DFT results

Zr2Hf2C3N (R-3m) | SCAN+rVV10 | volume: 12.4 Å³ per atom
MnS6F2 (C2/m, monoclinic), alternating spin-up and spin-down (001) planes | rev-vdW-DF2 | largest spin moment on one atom: 4.433 μB | energy relative to the ferromagnetic start: -19.47 meV per Mn atom
Y8C2BiPb3 (Amm2, orthorhombic) | BEEF-vdW | density of states within about 0.4 eV of the Fermi level: 0.483 states/eV per atom
tin telluride SnTe (P63/mmc, hexagonal) | DFT-LDA | formation energy: -0.17 eV per atom; vs lab value: SnTe (Fm-3m): formation enthalpy -60.67 kJ/mol
tantalum iron silicide Ta2FeSi2 (P4/mbm, tetragonal), external pressure of 8 GPa | r²SCAN | change in volume: -3.191 %
Au3Cu7 (C2/m) | PET-OMAD-S (machine-learned potential) | shear modulus (Hill average): 44.43 GPa | Young's modulus (Hill average): 121.5 GPa | Poisson's ratio (Hill average): 0.367 | longitudinal speed of sound in a polycrystal: 4.012 km/s | transverse speed of sound in a polycrystal: 1.840 km/s | elastic Debye temperature: 261.8 K
Ir2Co8Ni intermetallic (C2/m, monoclinic) | GGA-PBEsol | magnetic moment: 1.22 μB per atom
lanthanum nickel oxide LaNi7O12 (Im-3, cubic), external pressure of 9 GPa | GGA-PBEsol | computed band gap: 0.00 eV